compound & symmetry & system & method & remark & result & measured \\
\hline
RbSmO2 & R-3m & at 600 K & r²SCAN & - & phonon thermal conductivity along the a axis 3.5 W/mK; lattice thermal conductivity κl in the b direction 3.5 W/mK; phonon thermal conductivity parallel to c 1.6 W/mK & - \\
monoclinic Mn2P2S7 & C2 & temp. 600 K & r²SCAN & - & phonon thermal conductivity along the a axis 1.1 W/mK; lattice thermal conductivity κl in the b direction 0.95 W/mK; phonon thermal conductivity parallel to c 1.1 W/mK & - \\
jeremejevite Al6B5F3O15 & - & temp. 600 K & r²SCAN & - & phonon thermal conductivity along the a axis 5.3 W/mK; lattice thermal conductivity κl in the b direction 5.3 W/mK; phonon thermal conductivity parallel to c 11 W/mK & - \\
LiInW2O8 & C2/c & at 600 K & r²SCAN & - & lattice thermal conductivity 2.1 W/mK; lattice thermal conductivity κl in the absence of isotopic disorder 2.1 W/mK; phonon thermal conductivity κph in grains of size 100 nm 1.9 W/mK; phonon thermal diffusivity Dph 0.66 mm²/s; CV per unit volume 3.27 MJ/(m³ K); anharmonic linewidth/frequency (heat-capacity-weighted, %) 6.0 & - \\
ilmenite-type MnO3Zn & - & temp. 600 K & r2SCAN+U & - & lattice thermal conductivity 5.0 W/mK; lattice thermal conductivity κl in the absence of isotopic disorder 5.0 W/mK; phonon thermal conductivity κph in grains of size 100 nm 3.7 W/mK; phonon thermal diffusivity Dph 1.3 mm²/s; CV per unit volume 3.90 MJ/(m³ K); anharmonic linewidth/frequency (heat-capacity-weighted, %) 3.1 & - \\
Cu2FeSiS4 & I-42m & at 600 K & r²SCAN & - & lattice thermal conductivity 3.3 W/mK; lattice thermal conductivity κl in the absence of isotopic disorder 3.3 W/mK; phonon thermal conductivity κph in grains of size 100 nm 2.0 W/mK; phonon thermal diffusivity Dph 1.5 mm²/s; CV per unit volume 2.24 MJ/(m³ K); anharmonic linewidth/frequency (heat-capacity-weighted, %) 5.1 & - \\
monoclinic AlCl3 & C2/m & temp. 300 K & r2SCAN+rVV10 & - & lattice thermal conductivity 7.0 W/mK; lattice thermal conductivity κl in the absence of isotopic disorder 7.1 W/mK; phonon thermal conductivity κph in grains of size 100 nm 4.9 W/mK; phonon thermal diffusivity Dph 4.2 mm²/s; CV per unit volume 1.67 MJ/(m³ K); anharmonic linewidth/frequency (heat-capacity-weighted, %) 1.8 & - \\
BaCuInF7 & C2/c & at 300 K & r²SCAN & - & lattice thermal conductivity 1.6 W/mK; lattice thermal conductivity κl in the absence of isotopic disorder 1.6 W/mK; phonon thermal conductivity κph in grains of size 100 nm 1.4 W/mK; phonon thermal diffusivity Dph 0.64 mm²/s; CV per unit volume 2.53 MJ/(m³ K); anharmonic linewidth/frequency (heat-capacity-weighted, %) 4.3 & - \\
orthorhombic MgO5Te2 & Pbcn & temp. 600 K & r²SCAN & - & lattice thermal conductivity 1.6 W/mK; lattice thermal conductivity κl in the absence of isotopic disorder 1.6 W/mK; phonon thermal conductivity κph in grains of size 100 nm 1.4 W/mK; phonon thermal diffusivity Dph 0.59 mm²/s; CV per unit volume 2.64 MJ/(m³ K); anharmonic linewidth/frequency (heat-capacity-weighted, %) 6.2 & - \\
rhombohedral ordered CdTe0.8S0.2 & R3m & temp. 300 K & r2SCAN+rVV10 & - & lattice thermal conductivity 3.1 W/mK; lattice thermal conductivity κl in the absence of isotopic disorder 3.1 W/mK; phonon thermal conductivity κph in grains of size 100 nm 1.7 W/mK; phonon thermal diffusivity Dph 2.5 mm²/s; CV per unit volume 1.23 MJ/(m³ K); anharmonic linewidth/frequency (heat-capacity-weighted, %) 3.1 & - \\
ε-Cu15Si4 & - & temp. 300 K & r²SCAN & metallic, and in good metals electrons carry most of the heat; the lattice part leaves out scattering by electrons, so may be too high & lattice thermal conductivity 1.3 W/mK; lattice thermal conductivity κl in the absence of isotopic disorder 1.3 W/mK; phonon thermal conductivity κph in grains of size 100 nm 1.1 W/mK; phonon thermal diffusivity Dph 0.39 mm²/s; CV per unit volume 3.28 MJ/(m³ K); anharmonic linewidth/frequency (heat-capacity-weighted, %) 4.2 & - \\
hexagonal GaMnS7Sm3 & P63 & temp. 300 K & r²SCAN & - & lattice thermal conductivity 1.8 W/mK; lattice thermal conductivity κl in the absence of isotopic disorder 1.8 W/mK; phonon thermal conductivity κph in grains of size 100 nm 1.3 W/mK; phonon thermal diffusivity Dph 1.0 mm²/s; CV per unit volume 1.76 MJ/(m³ K); anharmonic linewidth/frequency (heat-capacity-weighted, %) 2.4 & - \\
monoclinic O5Ta2 & C2/m & temp. 300 K & r²SCAN & - & lattice thermal conductivity 11 W/mK; lattice thermal conductivity κl in the absence of isotopic disorder 11 W/mK; phonon thermal conductivity κph in grains of size 100 nm 8.8 W/mK; phonon thermal diffusivity Dph 4.9 mm²/s; CV per unit volume 2.28 MJ/(m³ K); anharmonic linewidth/frequency (heat-capacity-weighted, %) 2.8 & O5Ta2 (phase not stated): thermal conductivity = 0.2 W/(m K) (thin film coating, photothermal displacement) \\
monoclinic Cu2GeS3TeZn & Cm & temp. 300 K & r²SCAN & - & lattice thermal conductivity 6.4 W/mK; lattice thermal conductivity κl in the absence of isotopic disorder 6.5 W/mK; phonon thermal conductivity κph in grains of size 100 nm 2.9 W/mK; phonon thermal diffusivity Dph 3.4 mm²/s; CV per unit volume 1.87 MJ/(m³ K); anharmonic linewidth/frequency (heat-capacity-weighted, %) 2.7 & - \\
Zr2Pt2GaSb & I-42d & at 300 K & r²SCAN & - & lattice thermal conductivity 12 W/mK; lattice thermal conductivity κl in the absence of isotopic disorder 12 W/mK; phonon thermal conductivity κph in grains of size 100 nm 6.6 W/mK; phonon thermal diffusivity Dph 6.4 mm²/s; CV per unit volume 1.90 MJ/(m³ K); anharmonic linewidth/frequency (heat-capacity-weighted, %) 0.41 & - \\
PdSnF6 & P-31c & at 300 K & r²SCAN & - & phonon thermal conductivity along the a axis 3.5 W/mK; lattice thermal conductivity κl in the b direction 3.5 W/mK; phonon thermal conductivity parallel to c 5.5 W/mK & - \\
rhombohedral O3ScY & R-3 & temp. 600 K & r²SCAN & - & lattice thermal conductivity 4.7 W/mK; lattice thermal conductivity κl in the absence of isotopic disorder 4.7 W/mK; phonon thermal conductivity κph in grains of size 100 nm 3.4 W/mK; phonon thermal diffusivity Dph 1.6 mm²/s; CV per unit volume 2.98 MJ/(m³ K); anharmonic linewidth/frequency (heat-capacity-weighted, %) 3.8 & - \\
La4FeGa3O12 & P-1 & at 300 K & r2SCAN+U & - & phonon thermal conductivity along the a axis 4.9 W/mK; lattice thermal conductivity κl in the b direction 4.4 W/mK; phonon thermal conductivity parallel to c 4.0 W/mK & - \\
Y3MnInS7 & P63 & at 600 K & r²SCAN & - & lattice thermal conductivity 0.76 W/mK; lattice thermal conductivity κl in the absence of isotopic disorder 0.76 W/mK; phonon thermal conductivity κph in grains of size 100 nm 0.69 W/mK; phonon thermal diffusivity Dph 0.41 mm²/s; CV per unit volume 1.87 MJ/(m³ K); anharmonic linewidth/frequency (heat-capacity-weighted, %) 6.9 & - \\
X2-O5Sc2Si & - & temp. 600 K & r²SCAN & - & phonon thermal conductivity along the a axis 2.7 W/mK; lattice thermal conductivity κl in the b direction 2.3 W/mK; phonon thermal conductivity parallel to c 2.4 W/mK & - \\
hcp Ru & P63/mmc & temp. 300 K & r²SCAN & metallic, and in good metals electrons carry most of the heat; the lattice part leaves out scattering by electrons, so may be too high & phonon thermal conductivity along the a axis 47 W/mK; lattice thermal conductivity κl in the b direction 47 W/mK; phonon thermal conductivity parallel to c 77 W/mK & thermal conductivity = 110 W/(m K) (in the basal plane, 273 K), thermal conductivity = 134 W/(m K) (along c, 273 K) \\
MgGe(PO4)2 & C2/m & at 600 K & r²SCAN & - & lattice thermal conductivity 4.9 W/mK; lattice thermal conductivity κl in the absence of isotopic disorder 5.0 W/mK; phonon thermal conductivity κph in grains of size 100 nm 4.1 W/mK; phonon thermal diffusivity Dph 1.5 mm²/s; CV per unit volume 3.39 MJ/(m³ K); anharmonic linewidth/frequency (heat-capacity-weighted, %) 3.5 & - \\
orthorhombic CrLaOS2 & Pnma & temp. 300 K & r²SCAN & - & lattice thermal conductivity 7.0 W/mK; lattice thermal conductivity κl in the absence of isotopic disorder 7.1 W/mK; phonon thermal conductivity κph in grains of size 100 nm 4.6 W/mK; phonon thermal diffusivity Dph 3.5 mm²/s; CV per unit volume 2.04 MJ/(m³ K); anharmonic linewidth/frequency (heat-capacity-weighted, %) 0.94 & - \\
triclinic B2ClO4Pr & P-1 & temp. 600 K & r²SCAN & - & phonon thermal conductivity along the a axis 5.1 W/mK; lattice thermal conductivity κl in the b direction 1.8 W/mK; phonon thermal conductivity parallel to c 1.1 W/mK & - \\
hexagonal BFe2O12P3 & P63/m & temp. 300 K & r2SCAN+U & - & lattice thermal conductivity 5.9 W/mK; lattice thermal conductivity κl in the absence of isotopic disorder 5.9 W/mK; phonon thermal conductivity κph in grains of size 100 nm 3.4 W/mK; phonon thermal diffusivity Dph 2.6 mm²/s; CV per unit volume 2.22 MJ/(m³ K); anharmonic linewidth/frequency (heat-capacity-weighted, %) 2.1 & - \\
orthorhombic MnO4S & Pmn21 & temp. 600 K & r2SCAN+U & - & lattice thermal conductivity 1.6 W/mK; lattice thermal conductivity κl in the absence of isotopic disorder 1.6 W/mK; phonon thermal conductivity κph in grains of size 100 nm 1.5 W/mK; phonon thermal diffusivity Dph 0.53 mm²/s; CV per unit volume 3.08 MJ/(m³ K); anharmonic linewidth/frequency (heat-capacity-weighted, %) 6.4 & - \\
orthorhombic La2O7SbY & Imma & temp. 300 K & r²SCAN & - & lattice thermal conductivity 2.6 W/mK; lattice thermal conductivity κl in the absence of isotopic disorder 2.6 W/mK; phonon thermal conductivity κph in grains of size 100 nm 1.9 W/mK; phonon thermal diffusivity Dph 1.1 mm²/s; CV per unit volume 2.28 MJ/(m³ K); anharmonic linewidth/frequency (heat-capacity-weighted, %) 3.9 & - \\
monoclinic I2OTa & C2/m & temp. 600 K & r2SCAN+rVV10 & - & lattice thermal conductivity 5.8 W/mK; lattice thermal conductivity κl in the absence of isotopic disorder 5.8 W/mK; phonon thermal conductivity κph in grains of size 100 nm 4.6 W/mK; phonon thermal diffusivity Dph 3.8 mm²/s; CV per unit volume 1.50 MJ/(m³ K); anharmonic linewidth/frequency (heat-capacity-weighted, %) 2.8 & - \\
rhombohedral F6SnZn & R-3 & temp. 600 K & r²SCAN & - & phonon thermal conductivity along the a axis 2.3 W/mK; lattice thermal conductivity κl in the b direction 2.3 W/mK; phonon thermal conductivity parallel to c 3.2 W/mK & - \\
rhombohedral La4O12Ti3 & R-3 & temp. 600 K & r²SCAN & - & phonon thermal conductivity along the a axis 1.9 W/mK; lattice thermal conductivity κl in the b direction 1.9 W/mK; phonon thermal conductivity parallel to c 1.8 W/mK & - \\
monoclinic CaCu2O6Sr3 & Cm & temp. 600 K & r²SCAN & - & phonon thermal conductivity along the a axis 3.0 W/mK; lattice thermal conductivity κl in the b direction 3.5 W/mK; phonon thermal conductivity parallel to c 2.4 W/mK & - \\
trigonal ORb6Te2 & P-3m1 & temp. 300 K & r2SCAN+rVV10 & - & phonon thermal conductivity along the a axis 0.66 W/mK; lattice thermal conductivity κl in the b direction 0.66 W/mK; phonon thermal conductivity parallel to c 0.59 W/mK & - \\